Relaxed structures from a DFT study of these cases:
- a 2-atom Fe cluster on α-cristobalite SiO2(101) with 4.9 F per nm²
- a single Fe adatom on α-cristobalite SiO2(101) with 4.9 F per nm²
- a 3-atom Fe cluster on α-cristobalite SiO2(101) with 4.9 F per nm²
- a 4-atom Fe cluster on α-cristobalite SiO2(101) with 4.9 F per nm²
- a 5-atom Fe cluster on α-cristobalite SiO2(101) with 4.9 F per nm²
- a 6-atom Fe cluster on α-cristobalite SiO2(101) with 4.9 F per nm²

They can include metastable forms and reference structures, such as a clean host or a free molecule. Learned potentials proposed many of the starting structures, and made any amorphous part.

A slab (F8Fe2H8O56Si32, net moment 8 μB), relaxed in r2SCAN+rVV10 with the first 40 atoms held:
106
Lattice="12.8567 0 0 -2.0524 12.6918 0 0 0 26.7" pbc="T T F"
H 7.08 2.814 2
H 3.353 5.987 2
H -0.375 9.16 2
H 8.755 12.333 2
H 1.73 0.184 2.474
H 10.859 3.357 2.474
H 7.132 6.53 2.474
H 3.405 9.703 2.474
O 5.86 1.102 3.332
O 2.133 4.275 3.332
O 11.262 7.448 3.332
O 7.535 10.621 3.332
Si 6.589 2.542 3.355
Si 2.862 5.715 3.355
Si -0.866 8.888 3.355
Si 8.264 12.061 3.355
Si 2.254 0.294 3.843
O 9.267 0.518 3.774
Si 11.383 3.467 3.843
O 5.539 3.691 3.774
Si 7.656 6.64 3.843
O 1.812 6.864 3.774
Si 3.929 9.813 3.843
O 10.941 10.037 3.774
O 0 2.816 3.898
O 9.129 5.989 3.898
O 5.402 9.162 3.898
O 1.675 12.335 3.898
Si 5.232 0.017 4.345
O 2.383 1.84 4.29
Si 1.505 3.19 4.345
O 11.512 5.013 4.29
Si 10.634 6.363 4.345
O 7.785 8.186 4.29
Si 6.907 9.536 4.345
O 4.058 11.359 4.29
O 7.806 2.578 4.414
O 4.078 5.75 4.414
O 0.351 8.923 4.414
O 9.48 12.096 4.414
Si 9.104 1.719 4.846
Si 5.376 4.892 4.845
Si 1.65 8.064 4.844
Si 10.778 11.238 4.846
O 10.408 2.673 4.866
O 6.68 5.846 4.865
O 2.952 9.021 4.865
O -0.774 12.193 4.865
O 5.263 0.652 5.831
O 1.532 3.818 5.834
O 10.661 6.992 5.834
O 6.937 10.168 5.832
O 8.901 1.126 6.332
O 5.173 4.298 6.33
O 1.457 7.459 6.326
O 10.58 10.646 6.333
Si 4.699 0.384 7.317
O 0.225 2.119 7.323
Si 0.972 3.551 7.323
O 9.355 5.287 7.317
Si 10.1 6.721 7.322
O 5.629 8.461 7.308
Si 6.376 9.894 7.319
O 1.887 11.65 7.305
O 3.663 1.55 7.723
O -0.069 4.713 7.729
O 9.058 7.883 7.727
O 5.332 11.055 7.725
Si 9.504 1.282 7.824
Si 5.78 4.458 7.82
Si 2.059 7.631 7.818
Si -1.678 10.804 7.827
O 10.973 0.621 7.9
O 7.247 3.79 7.894
O 3.527 6.969 7.913
O -0.208 10.145 7.909
O 9.648 2.836 8.238
O 5.932 6.012 8.227
O 2.206 9.195 8.193
O -1.534 12.359 8.238
Si 12.482 1 8.314
Si 8.755 4.17 8.31
Si 5.04 7.347 8.311
Si 1.307 10.522 8.295
O 5.907 0.408 8.384
O 2.184 3.591 8.388
O 11.309 6.759 8.388
O 7.585 9.93 8.385
O 8.514 0.512 8.833
Si 3.493 2.747 8.794
O 4.791 3.696 8.835
Si -0.235 5.918 8.792
O 1.059 6.871 8.823
Si 8.892 9.084 8.795
O 10.19 10.032 8.834
Si 5.164 12.255 8.791
F 12.523 1.566 9.78
F 8.793 4.737 9.775
F 5.112 7.917 9.774
F 1.381 11.078 9.767
F 3.29 2.149 10.227
F -0.428 5.332 10.231
F 8.687 8.49 10.229
F 4.955 11.66 10.227
Fe 2.015 8.641 11.831
Fe 0.882 9.459 13.599

A slab (F8Fe2H8O56Si32, net moment 6 μB), relaxed in r2SCAN+rVV10 with the first 40 atoms held:
106
Lattice="12.8567 0 0 -2.0524 12.6918 0 0 0 26.7" pbc="T T F"
H 7.08 2.814 2
H 3.353 5.987 2
H -0.375 9.16 2
H 8.755 12.333 2
H 1.73 0.184 2.474
H 10.859 3.357 2.474
H 7.132 6.53 2.474
H 3.405 9.703 2.474
O 5.86 1.102 3.332
O 2.133 4.275 3.332
O 11.262 7.448 3.332
O 7.535 10.621 3.332
Si 6.589 2.542 3.355
Si 2.862 5.715 3.355
Si -0.866 8.888 3.355
Si 8.264 12.061 3.355
Si 2.254 0.294 3.843
O 9.267 0.518 3.774
Si 11.383 3.467 3.843
O 5.539 3.691 3.774
Si 7.656 6.64 3.843
O 1.812 6.864 3.774
Si 3.929 9.813 3.843
O 10.941 10.037 3.774
O 0 2.816 3.898
O 9.129 5.989 3.898
O 5.402 9.162 3.898
O 1.675 12.335 3.898
Si 5.232 0.017 4.345
O 2.383 1.84 4.29
Si 1.505 3.19 4.345
O 11.512 5.013 4.29
Si 10.634 6.363 4.345
O 7.785 8.186 4.29
Si 6.907 9.536 4.345
O 4.058 11.359 4.29
O 7.806 2.578 4.414
O 4.078 5.75 4.414
O 0.351 8.923 4.414
O 9.48 12.096 4.414
Si 9.102 1.718 4.847
Si 5.376 4.896 4.848
Si 1.645 8.069 4.839
O 10.407 2.672 4.868
O 6.682 5.848 4.867
O 2.961 9.006 4.863
Si 10.785 11.231 4.853
O -0.782 12.204 4.862
O 5.251 0.635 5.837
O 1.536 3.825 5.833
O 10.655 6.987 5.836
O 6.972 10.176 5.825
O 8.876 1.141 6.341
O 1.389 7.476 6.314
O 10.651 10.584 6.323
O 5.178 4.357 6.358
Si 4.679 0.376 7.329
O 0.165 2.167 7.307
Si 0.954 3.576 7.317
O 9.35 5.305 7.347
Si 10.097 6.74 7.326
O 5.62 8.471 7.264
Si 6.38 9.901 7.291
O 1.923 11.635 7.401
O 3.681 1.589 7.706
O -0.061 4.767 7.712
O 9.052 7.906 7.72
O 5.316 11.06 7.656
Si 9.478 1.294 7.834
O 3.473 6.962 7.814
Si 2.011 7.682 7.785
Si -1.614 10.794 7.825
O 10.944 0.647 7.904
Si 5.742 4.513 7.865
O 7.215 3.869 7.965
O -0.155 10.157 8.038
O -1.567 12.378 8.123
Si 4.953 7.387 8.242
O 2.254 9.225 8.175
Si 12.468 1.008 8.277
O 9.588 2.843 8.272
Si 8.739 4.204 8.349
O 5.863 6.071 8.324
O 5.927 0.463 8.376
O 2.147 3.581 8.403
O 11.301 6.789 8.398
O 7.554 9.93 8.395
Si 1.317 10.676 8.62
Si 5.149 12.257 8.723
O 8.512 0.478 8.847
Si 3.472 2.755 8.794
Si -0.233 5.958 8.789
O 1.052 6.922 8.837
Si 8.898 9.116 8.78
O 10.182 10.071 8.819
O 4.744 3.743 8.858
F 0.676 12.054 9.542
F 4.851 8.114 9.673
F 12.543 1.531 9.761
F 8.819 4.769 9.815
Fe 3.152 9.891 9.991
F 4.92 11.52 10.124
F 3.293 2.161 10.235
F -0.424 5.351 10.223
F 8.692 8.526 10.221
Fe 1.447 10.784 10.995

A slab (F8Fe2H8O56Si32, net moment 6 μB), relaxed in r2SCAN+rVV10 with the first 40 atoms held:
106
Lattice="12.8567 0 0 -2.0524 12.6918 0 0 0 26.7" pbc="T T F"
H 7.08 2.814 2
H 3.353 5.987 2
H -0.375 9.16 2
H 8.755 12.333 2
H 1.73 0.184 2.474
H 10.859 3.357 2.474
H 7.132 6.53 2.474
H 3.405 9.703 2.474
O 5.86 1.102 3.332
O 2.133 4.275 3.332
O 11.262 7.448 3.332
O 7.535 10.621 3.332
Si 6.589 2.542 3.355
Si 2.862 5.715 3.355
Si -0.866 8.888 3.355
Si 8.264 12.061 3.355
Si 2.254 0.294 3.843
O 9.267 0.518 3.774
Si 11.383 3.467 3.843
O 5.539 3.691 3.774
Si 7.656 6.64 3.843
O 1.812 6.864 3.774
Si 3.929 9.813 3.843
O 10.941 10.037 3.774
O 0 2.816 3.898
O 9.129 5.989 3.898
O 5.402 9.162 3.898
O 1.675 12.335 3.898
Si 5.232 0.017 4.345
O 2.383 1.84 4.29
Si 1.505 3.19 4.345
O 11.512 5.013 4.29
Si 10.634 6.363 4.345
O 7.785 8.186 4.29
Si 6.907 9.536 4.345
O 4.058 11.359 4.29
O 7.806 2.578 4.414
O 4.078 5.75 4.414
O 0.351 8.923 4.414
O 9.48 12.096 4.414
Si 9.104 1.72 4.842
Si 5.375 4.893 4.844
Si 10.78 11.239 4.843
O 10.406 2.674 4.868
O 6.681 5.845 4.866
Si 1.646 8.06 4.853
O 2.951 9.018 4.861
O -0.774 12.193 4.865
O 5.271 0.642 5.835
O 1.463 3.844 5.821
O 10.735 7.006 5.82
O 6.94 10.135 5.85
O 8.897 1.137 6.333
O 5.183 4.299 6.333
O 1.437 7.463 6.33
O 10.573 10.654 6.331
O 9.404 5.269 7.228
Si 4.718 0.352 7.322
Si 0.961 3.591 7.34
Si 10.174 6.705 7.291
O 5.565 8.44 7.304
Si 6.363 9.844 7.329
O 1.921 11.612 7.308
O 0.263 2.123 7.364
O 9.075 7.844 7.646
O 3.676 1.5 7.747
O 5.361 11.032 7.749
Si 9.516 1.273 7.819
Si 5.775 4.461 7.826
O -0.076 4.712 7.841
Si 1.984 7.606 7.847
Si -1.678 10.797 7.822
O 10.989 0.631 7.881
O 7.268 3.84 7.902
O 3.46 6.931 7.931
O -0.209 10.144 7.895
Si 8.793 4.179 8.224
O 2.196 9.171 8.223
Si 12.495 1.003 8.325
O 9.648 2.831 8.253
O 2.272 3.616 8.277
O 5.886 6.012 8.257
Si 4.964 7.333 8.313
Si 1.308 10.502 8.301
O -1.544 12.344 8.263
O 5.936 0.388 8.383
O 11.295 6.729 8.442
O 7.562 9.818 8.417
Si 8.916 9.015 8.741
O 8.539 0.5 8.836
Si 3.507 2.736 8.77
O 4.842 3.637 8.84
O 10.177 10.004 8.81
Si 5.189 12.241 8.801
O 0.97 6.927 8.864
Si -0.179 5.776 9.12
F 8.879 4.838 9.699
F 12.493 1.541 9.805
F 5.036 7.919 9.773
F 1.352 11.079 9.765
F 3.241 2.183 10.214
F 0.842 4.822 10.198
F 8.803 8.318 10.157
F 4.99 11.666 10.245
Fe 10.675 5.976 10.314
Fe -0.512 5.486 11.572

A slab (F8Fe2H8O56Si32, net moment 8 μB), relaxed in r2SCAN+rVV10 with the first 40 atoms held:
106
Lattice="12.8567 0 0 -2.0524 12.6918 0 0 0 26.7" pbc="T T F"
H 7.08 2.814 2
H 3.353 5.987 2
H -0.375 9.16 2
H 8.755 12.333 2
H 1.73 0.184 2.474
H 10.859 3.357 2.474
H 7.132 6.53 2.474
H 3.405 9.703 2.474
O 5.86 1.102 3.332
O 2.133 4.275 3.332
O 11.262 7.448 3.332
O 7.535 10.621 3.332
Si 6.589 2.542 3.355
Si 2.862 5.715 3.355
Si -0.866 8.888 3.355
Si 8.264 12.061 3.355
Si 2.254 0.294 3.843
O 9.267 0.518 3.774
Si 11.383 3.467 3.843
O 5.539 3.691 3.774
Si 7.656 6.64 3.843
O 1.812 6.864 3.774
Si 3.929 9.813 3.843
O 10.941 10.037 3.774
O 0 2.816 3.898
O 9.129 5.989 3.898
O 5.402 9.162 3.898
O 1.675 12.335 3.898
Si 5.232 0.017 4.345
O 2.383 1.84 4.29
Si 1.505 3.19 4.345
O 11.512 5.013 4.29
Si 10.634 6.363 4.345
O 7.785 8.186 4.29
Si 6.907 9.536 4.345
O 4.058 11.359 4.29
O 7.806 2.578 4.414
O 4.078 5.75 4.414
O 0.351 8.923 4.414
O 9.48 12.096 4.414
Si 9.103 1.718 4.845
Si 5.376 4.892 4.845
Si 1.649 8.064 4.845
Si 10.778 11.238 4.845
O 10.407 2.673 4.866
O 6.68 5.846 4.866
O 2.953 9.019 4.865
O -0.774 12.192 4.865
O 5.264 0.646 5.833
O 1.536 3.821 5.833
O 10.663 6.993 5.833
O 6.94 10.165 5.834
O 8.903 1.124 6.331
O 5.175 4.297 6.331
O 1.447 7.472 6.331
O 10.576 10.646 6.331
Si 4.715 0.369 7.324
O 0.245 2.107 7.316
Si 0.983 3.544 7.322
O 9.372 5.283 7.322
Si 10.116 6.717 7.324
O 5.65 8.453 7.319
Si 6.389 9.889 7.324
O 1.929 11.621 7.323
O 3.667 1.523 7.736
O -0.065 4.696 7.737
O 9.072 7.874 7.74
O 5.343 11.046 7.735
Si 9.518 1.276 7.82
Si 5.789 4.448 7.82
Si 2.064 7.616 7.819
Si -1.665 10.8 7.818
O 10.988 0.615 7.885
O 7.259 3.786 7.886
O 3.537 6.96 7.878
O -0.193 10.139 7.874
O 9.662 2.83 8.236
O 5.937 6.001 8.237
O 2.204 9.169 8.243
O -1.516 12.352 8.236
Si 12.496 0.992 8.306
Si 8.767 4.163 8.307
Si 5.042 7.335 8.305
Si 1.313 10.504 8.306
O 5.931 0.414 8.383
O 2.2 3.582 8.382
O 11.334 6.755 8.381
O 7.601 9.927 8.388
O 8.537 0.503 8.834
Si 3.504 2.732 8.795
O 4.807 3.674 8.833
Si -0.222 5.904 8.801
O 1.093 6.828 8.831
Si 8.909 9.083 8.799
O 10.206 10.032 8.83
Si 5.182 12.254 8.796
F 12.528 1.559 9.772
F 8.798 4.726 9.775
F 5.072 7.899 9.771
F 1.349 11.076 9.774
F 3.296 2.147 10.233
F -0.435 5.31 10.235
F 8.707 8.501 10.239
F 4.971 11.667 10.233
Fe -0.483 8.955 11.57
Fe -0.169 9.869 13.593

A slab (F8Fe2H8O56Si32, net moment 8 μB), relaxed in r2SCAN+rVV10 with the first 40 atoms held:
106
Lattice="12.8567 0 0 -2.0524 12.6918 0 0 0 26.7" pbc="T T F"
H 7.08 2.814 2
H 3.353 5.987 2
H -0.375 9.16 2
H 8.755 12.333 2
H 1.73 0.184 2.474
H 10.859 3.357 2.474
H 7.132 6.53 2.474
H 3.405 9.703 2.474
O 5.86 1.102 3.332
O 2.133 4.275 3.332
O 11.262 7.448 3.332
O 7.535 10.621 3.332
Si 6.589 2.542 3.355
Si 2.862 5.715 3.355
Si -0.866 8.888 3.355
Si 8.264 12.061 3.355
Si 2.254 0.294 3.843
O 9.267 0.518 3.774
Si 11.383 3.467 3.843
O 5.539 3.691 3.774
Si 7.656 6.64 3.843
O 1.812 6.864 3.774
Si 3.929 9.813 3.843
O 10.941 10.037 3.774
O 0 2.816 3.898
O 9.129 5.989 3.898
O 5.402 9.162 3.898
O 1.675 12.335 3.898
Si 5.232 0.017 4.345
O 2.383 1.84 4.29
Si 1.505 3.19 4.345
O 11.512 5.013 4.29
Si 10.634 6.363 4.345
O 7.785 8.186 4.29
Si 6.907 9.536 4.345
O 4.058 11.359 4.29
O 7.806 2.578 4.414
O 4.078 5.75 4.414
O 0.351 8.923 4.414
O 9.48 12.096 4.414
Si 9.104 1.719 4.845
Si 5.376 4.892 4.846
Si 1.649 8.066 4.845
Si 10.778 11.238 4.846
O 10.408 2.674 4.866
O 6.68 5.846 4.866
O 2.954 9.019 4.866
O -0.775 12.193 4.865
O 5.263 0.647 5.833
O 1.535 3.818 5.834
O 10.664 6.99 5.835
O 6.939 10.165 5.833
O 8.9 1.124 6.33
O 5.173 4.298 6.33
O 1.447 7.477 6.332
O 10.577 10.646 6.332
Si 4.7 0.362 7.318
O 0.222 2.107 7.306
Si 0.971 3.538 7.319
O 9.354 5.284 7.316
Si 10.104 6.716 7.322
O 5.639 8.452 7.31
Si 6.379 9.888 7.321
O 1.91 11.616 7.298
O 3.654 1.52 7.728
O -0.076 4.696 7.725
O 9.065 7.879 7.731
O 5.334 11.046 7.727
Si 9.503 1.278 7.823
Si 5.776 4.448 7.824
Si 2.057 7.625 7.822
Si -1.675 10.802 7.824
O 10.971 0.615 7.9
O 7.246 3.787 7.899
O 3.528 6.969 7.892
O -0.205 10.144 7.896
O 9.65 2.833 8.236
O 5.923 6.002 8.241
O -1.531 12.356 8.239
Si 12.481 0.996 8.308
Si 8.755 4.167 8.309
Si 5.037 7.341 8.309
O 2.191 9.176 8.253
Si 1.303 10.517 8.311
O 5.907 0.398 8.387
O 2.179 3.569 8.387
O 11.315 6.746 8.389
O 7.586 9.923 8.39
O 8.513 0.508 8.832
Si 3.49 2.724 8.793
O 4.786 3.674 8.829
Si -0.236 5.898 8.791
O 1.079 6.827 8.824
Si 8.897 9.081 8.797
O 10.189 10.035 8.832
Si 5.165 12.248 8.794
F 12.526 1.573 9.769
F 8.8 4.736 9.774
F 5.085 7.916 9.77
F 1.365 11.132 9.758
F 3.288 2.134 10.229
F -0.427 5.301 10.229
F 8.695 8.486 10.232
F 4.964 11.653 10.229
Fe 1.475 7.905 11.663
Fe -0.521 8.971 11.701

A slab (F8Fe2H8O56Si32, net moment 6 μB), relaxed in r2SCAN+rVV10 with the first 40 atoms held:
106
Lattice="12.8567 0 0 -2.0524 12.6918 0 0 0 26.7" pbc="T T F"
H 7.08 2.814 2
H 3.353 5.987 2
H -0.375 9.16 2
H 8.755 12.333 2
H 1.73 0.184 2.474
H 10.859 3.357 2.474
H 7.132 6.53 2.474
H 3.405 9.703 2.474
O 5.86 1.102 3.332
O 2.133 4.275 3.332
O 11.262 7.448 3.332
O 7.535 10.621 3.332
Si 6.589 2.542 3.355
Si 2.862 5.715 3.355
Si -0.866 8.888 3.355
Si 8.264 12.061 3.355
Si 2.254 0.294 3.843
O 9.267 0.518 3.774
Si 11.383 3.467 3.843
O 5.539 3.691 3.774
Si 7.656 6.64 3.843
O 1.812 6.864 3.774
Si 3.929 9.813 3.843
O 10.941 10.037 3.774
O 0 2.816 3.898
O 9.129 5.989 3.898
O 5.402 9.162 3.898
O 1.675 12.335 3.898
Si 5.232 0.017 4.345
O 2.383 1.84 4.29
Si 1.505 3.19 4.345
O 11.512 5.013 4.29
Si 10.634 6.363 4.345
O 7.785 8.186 4.29
Si 6.907 9.536 4.345
O 4.058 11.359 4.29
O 7.806 2.578 4.414
O 4.078 5.75 4.414
O 0.351 8.923 4.414
O 9.48 12.096 4.414
Si 5.374 4.896 4.841
Si 1.651 8.063 4.846
Si 10.778 11.238 4.846
Si 9.104 1.721 4.857
O 10.415 2.665 4.858
O 6.678 5.85 4.867
O 2.954 9.021 4.867
O -0.773 12.189 4.869
O 5.269 0.636 5.837
O 1.539 3.799 5.842
O 10.667 7.025 5.822
O 6.932 10.157 5.836
O 8.911 1.14 6.346
O 5.114 4.358 6.338
O 1.484 7.448 6.331
O 10.577 10.632 6.332
O 9.547 5.087 7.177
Si 4.754 0.318 7.333
Si 1.052 3.474 7.346
Si 10.168 6.555 7.283
O 5.709 8.366 7.3
Si 6.41 9.829 7.321
O 1.981 11.562 7.31
O 0.377 2.006 7.358
O 7.32 3.745 7.625
Si 9.525 1.301 7.842
O 3.699 1.449 7.784
Si 5.859 4.37 7.771
O -0.022 4.587 7.801
Si 2.093 7.567 7.823
O 9.025 7.614 7.819
O -0.159 10.105 7.848
Si -1.648 10.723 7.817
O 5.366 10.943 7.811
O 11.009 0.644 7.859
O 3.577 6.911 7.902
Si 12.511 0.944 8.334
O 9.637 2.82 8.337
O 6.016 5.935 8.316
O 11.389 6.698 8.334
Si 5.084 7.275 8.303
O 2.228 9.115 8.26
O 7.671 9.824 8.336
Si 1.346 10.462 8.298
O -1.579 12.247 8.331
O 5.982 0.35 8.374
O 2.301 3.565 8.365
Si 8.737 4.22 8.382
Si 8.942 8.944 8.743
O 8.591 0.422 8.826
Si 3.579 2.691 8.811
O 4.913 3.592 8.814
Si -0.189 5.837 8.804
O 1.127 6.764 8.826
O 10.275 9.816 8.789
Si 5.225 12.201 8.825
Fe 7.946 6.136 9.596
F 12.533 1.531 9.792
F 5.187 7.853 9.767
F 1.355 11.035 9.76
F 8.635 8.32 10.184
F 3.354 2.155 10.263
F -0.441 5.32 10.262
F 5.002 11.645 10.271
Fe 8.71 4.397 10.784
F 8.146 3.722 12.3

A slab (F8Fe2H8O56Si32, net moment 6 μB), relaxed in PBEsol with the first 40 atoms held:
106
Lattice="12.8567 0 0 -2.0524 12.6918 0 0 0 26.7" pbc="T T F"
H 7.08 2.814 2
H 3.353 5.987 2
H -0.375 9.16 2
H 8.755 12.333 2
H 1.73 0.184 2.474
H 10.859 3.357 2.474
H 7.132 6.53 2.474
H 3.405 9.703 2.474
O 5.86 1.102 3.332
O 2.133 4.275 3.332
O 11.262 7.448 3.332
O 7.535 10.621 3.332
Si 6.589 2.542 3.355
Si 2.862 5.715 3.355
Si -0.866 8.888 3.355
Si 8.264 12.061 3.355
Si 2.254 0.294 3.843
O 9.267 0.518 3.774
Si 11.383 3.467 3.843
O 5.539 3.691 3.774
Si 7.656 6.64 3.843
O 1.812 6.864 3.774
Si 3.929 9.813 3.843
O 10.941 10.037 3.774
O 0 2.816 3.898
O 9.129 5.989 3.898
O 5.402 9.162 3.898
O 1.675 12.335 3.898
Si 5.232 0.017 4.345
O 2.383 1.84 4.29
Si 1.505 3.19 4.345
O 11.512 5.013 4.29
Si 10.634 6.363 4.345
O 7.785 8.186 4.29
Si 6.907 9.536 4.345
O 4.058 11.359 4.29
O 7.806 2.578 4.414
O 4.078 5.75 4.414
O 0.351 8.923 4.414
O 9.48 12.096 4.414
Si 9.105 1.718 4.86
O 10.413 2.673 4.885
Si 5.38 4.894 4.86
O 6.689 5.85 4.883
Si 1.649 8.069 4.852
O 2.967 9.009 4.881
Si 10.787 11.231 4.866
O -0.776 12.206 4.878
O 1.534 3.818 5.845
O 10.655 6.979 5.849
O 6.97 10.168 5.838
O 5.246 0.627 5.85
O 1.395 7.487 6.34
O 10.656 10.59 6.348
O 8.878 1.145 6.363
O 5.18 4.358 6.379
Si 0.959 3.583 7.341
O 5.62 8.477 7.318
Si 6.389 9.907 7.319
Si 4.679 0.38 7.354
O 0.159 2.176 7.358
O 9.353 5.31 7.399
Si 10.105 6.746 7.352
O 1.908 11.642 7.445
O 3.679 1.602 7.729
O -0.057 4.785 7.727
O 9.057 7.921 7.739
O 5.321 11.074 7.678
Si 2.026 7.688 7.819
O 10.948 0.628 7.936
Si 9.483 1.297 7.865
Si 5.753 4.515 7.891
O 3.484 6.95 7.852
Si -1.603 10.802 7.857
O 7.223 3.851 7.993
O -0.145 10.148 8.074
O 2.282 9.237 8.222
O -1.539 12.39 8.169
Si 12.468 1.01 8.333
O 9.614 2.847 8.315
Si 4.964 7.383 8.301
O 5.93 0.483 8.405
O 2.155 3.608 8.433
Si 8.744 4.202 8.403
O 5.894 6.072 8.362
O 11.313 6.816 8.429
O 7.566 9.955 8.427
Si 1.321 10.677 8.673
Si 3.477 2.766 8.83
Si -0.225 5.968 8.822
Si 8.907 9.125 8.816
Si 5.15 12.264 8.76
O 8.517 0.492 8.894
O 4.755 3.754 8.904
O 1.066 6.935 8.885
O 10.196 10.085 8.867
F 0.682 12.025 9.651
F 12.525 1.519 9.83
F 4.862 8.08 9.754
F 8.808 4.751 9.884
Fe 3.151 9.896 10.02
F 4.922 11.537 10.177
F 3.287 2.177 10.28
F -0.424 5.357 10.262
F 8.694 8.531 10.264
Fe 1.51 10.727 11.031

A slab (F8Fe2H8O56Si32, net moment 6 μB), relaxed in rev-vdW-DF2 with the first 40 atoms held:
106
Lattice="12.8567 0 0 -2.0524 12.6918 0 0 0 26.7" pbc="T T F"
H 7.08 2.814 2
H 3.353 5.987 2
H -0.375 9.16 2
H 8.755 12.333 2
H 1.73 0.184 2.474
H 10.859 3.357 2.474
H 7.132 6.53 2.474
H 3.405 9.703 2.474
O 5.86 1.102 3.332
O 2.133 4.275 3.332
O 11.262 7.448 3.332
O 7.535 10.621 3.332
Si 6.589 2.542 3.355
Si 2.862 5.715 3.355
Si -0.866 8.888 3.355
Si 8.264 12.061 3.355
Si 2.254 0.294 3.843
O 9.267 0.518 3.774
Si 11.383 3.467 3.843
O 5.539 3.691 3.774
Si 7.656 6.64 3.843
O 1.812 6.864 3.774
Si 3.929 9.813 3.843
O 10.941 10.037 3.774
O 0 2.816 3.898
O 9.129 5.989 3.898
O 5.402 9.162 3.898
O 1.675 12.335 3.898
Si 5.232 0.017 4.345
O 2.383 1.84 4.29
Si 1.505 3.19 4.345
O 11.512 5.013 4.29
Si 10.634 6.363 4.345
O 7.785 8.186 4.29
Si 6.907 9.536 4.345
O 4.058 11.359 4.29
O 7.806 2.578 4.414
O 4.078 5.75 4.414
O 0.351 8.923 4.414
O 9.48 12.096 4.414
Si 9.103 1.715 4.865
O 10.415 2.673 4.894
Si 5.378 4.89 4.865
O 6.689 5.849 4.893
Si 1.647 8.065 4.86
O 2.968 9.009 4.889
Si 10.786 11.227 4.871
O -0.773 12.203 4.888
O 5.245 0.639 5.85
O 1.538 3.836 5.842
O 10.658 6.997 5.846
O 6.966 10.181 5.838
O 1.394 7.467 6.346
O 10.64 10.568 6.347
O 8.868 1.131 6.366
O 5.169 4.324 6.373
O 0.168 2.164 7.326
Si 0.949 3.587 7.333
Si 10.089 6.754 7.343
O 5.608 8.48 7.308
Si 6.372 9.918 7.318
Si 4.672 0.387 7.354
O 9.338 5.31 7.365
O 1.925 11.63 7.446
O 3.649 1.596 7.727
O -0.09 4.774 7.723
O 9.032 7.926 7.732
O 5.304 11.089 7.682
Si 2.027 7.662 7.828
O 10.957 0.606 7.921
Si 9.493 1.288 7.863
Si 5.76 4.485 7.882
O 3.49 6.924 7.863
Si -1.607 10.781 7.854
O 7.231 3.808 7.976
O -0.143 10.122 8.056
O -1.525 12.375 8.145
O 2.283 9.212 8.236
Si 12.481 0.997 8.308
O 9.646 2.847 8.294
O 5.921 6.052 8.32
Si 4.981 7.363 8.291
O 5.921 0.505 8.412
O 2.141 3.618 8.436
Si 8.751 4.191 8.377
O 11.29 6.816 8.434
O 7.55 9.966 8.434
Si 1.322 10.658 8.665
Si 3.461 2.765 8.833
Si -0.249 5.957 8.827
Si 8.888 9.126 8.82
Si 5.143 12.282 8.77
O 8.521 0.501 8.904
O 4.754 3.741 8.905
O 1.057 6.91 8.892
O 10.189 10.077 8.875
F 0.665 12.008 9.626
F 12.545 1.52 9.807
F 4.908 8.034 9.758
F 8.809 4.756 9.859
Fe 3.075 9.875 10.118
F 4.902 11.556 10.188
F 3.266 2.165 10.284
F -0.456 5.334 10.266
F 8.671 8.517 10.266
Fe 1.405 10.718 11.098

A slab (F8Fe2H8O56Si32, net moment 6 μB), relaxed in PBEsol with the first 40 atoms held:
106
Lattice="12.8567 0 0 -2.0524 12.6918 0 0 0 26.7" pbc="T T F"
H 7.08 2.814 2
H 3.353 5.987 2
H -0.375 9.16 2
H 8.755 12.333 2
H 1.73 0.184 2.474
H 10.859 3.357 2.474
H 7.132 6.53 2.474
H 3.405 9.703 2.474
O 5.86 1.102 3.332
O 2.133 4.275 3.332
O 11.262 7.448 3.332
O 7.535 10.621 3.332
Si 6.589 2.542 3.355
Si 2.862 5.715 3.355
Si -0.866 8.888 3.355
Si 8.264 12.061 3.355
Si 2.254 0.294 3.843
O 9.267 0.518 3.774
Si 11.383 3.467 3.843
O 5.539 3.691 3.774
Si 7.656 6.64 3.843
O 1.812 6.864 3.774
Si 3.929 9.813 3.843
O 10.941 10.037 3.774
O 0 2.816 3.898
O 9.129 5.989 3.898
O 5.402 9.162 3.898
O 1.675 12.335 3.898
Si 5.232 0.017 4.345
O 2.383 1.84 4.29
Si 1.505 3.19 4.345
O 11.512 5.013 4.29
Si 10.634 6.363 4.345
O 7.785 8.186 4.29
Si 6.907 9.536 4.345
O 4.058 11.359 4.29
O 7.806 2.578 4.414
O 4.078 5.75 4.414
O 0.351 8.923 4.414
O 9.48 12.096 4.414
Si 9.106 1.718 4.86
O 10.412 2.676 4.883
Si 5.379 4.891 4.859
O 6.686 5.852 4.883
Si 1.653 8.063 4.857
O 2.959 9.024 4.88
Si 10.781 11.237 4.857
O -0.767 12.191 4.887
O 5.27 0.638 5.846
O 1.502 3.817 5.844
O 10.659 6.995 5.839
O 6.942 10.192 5.829
O 8.912 1.124 6.358
O 5.198 4.295 6.354
O 1.453 7.478 6.35
O 10.589 10.645 6.365
Si 4.788 0.319 7.36
O 0.294 2.139 7.438
Si 1.002 3.612 7.384
O 9.512 5.237 7.428
Si 10.224 6.68 7.362
Si 6.551 9.903 7.368
O 2.086 11.526 7.372
O 6.002 8.391 7.478
O 3.748 7.04 7.625
O 11.05 0.58 7.849
Si 9.574 1.246 7.839
O 3.693 1.416 7.82
O 7.347 3.75 7.837
Si 5.857 4.39 7.838
O -0.011 4.77 7.842
Si 2.212 7.535 7.788
O 9.153 7.812 7.84
O -0.091 10.136 7.83
Si -1.563 10.803 7.817
O 5.431 10.957 7.864
O 9.732 2.784 8.315
O 6.015 5.923 8.341
O 11.518 6.815 8.348
Si 5.175 7.298 8.327
O 2.27 9.071 8.325
O 7.876 10.086 8.296
O -1.472 12.336 8.299
O 6.043 0.405 8.381
Si 12.527 0.99 8.369
O 2.311 3.598 8.351
Si 8.829 4.117 8.371
Si 1.419 10.432 8.358
Si 3.553 2.689 8.819
O 1.479 6.548 8.817
Si 9.016 9.081 8.828
O 8.638 0.446 8.887
O 4.917 3.559 8.854
O 10.45 9.884 8.907
Si 5.259 12.224 8.864
Si -0.048 5.95 9.067
F 4.999 7.812 9.811
Fe -1.091 8.3 9.834
F 1.389 11.019 9.824
F 12.48 1.456 9.876
F 8.771 4.652 9.856
F 3.299 2.169 10.286
F -0.324 4.879 10.271
F 8.665 8.628 10.296
F 5.005 11.705 10.329
Fe -0.137 7.229 11.271
